DFT results

We ran PBEsol on HSE06 geometries on interstitial H (charge 0; spin moment 1 μB; 0.1 Å into the 4H-SiC from the interface; nearest its centre are H at 0.0 Å, C at 1.1 Å and O at 2.3 Å) in a stack of SiO2 layer on the 4H-SiC(1-100) surface (remark: atoms' shifts narrowly missed their lab check; one small model of the interface) and found that its initial-state C 1s binding energy shift due to the defect, for a single atom 1.1 Å from the defect centre is -0.42 eV, its initial-state O 1s binding energy shift due to the defect, for a single atom 2.3 Å from the defect centre is 0.14 eV, its initial-state ΔBE(Si 2p) due to the defect (single atom, lower ΔBE of 2 site types 2.4 Å from defect center) is -0.34 eV, its mean initial-state Si 2p core-level shift (CLS) in binding energy due to the defect for 2 atoms at 2.4 Å from its centre (higher in value of 2 inequivalent sets there) is -0.05 eV, its defect-induced ΔE_B(O 1s) (initial state, averaged over 2 atoms 2.6 Å from the defect center) is -0.01 eV and its initial-state Si 2p binding energy shift due to the defect, for a single atom 2.8 Å from the defect centre is -0.08 eV.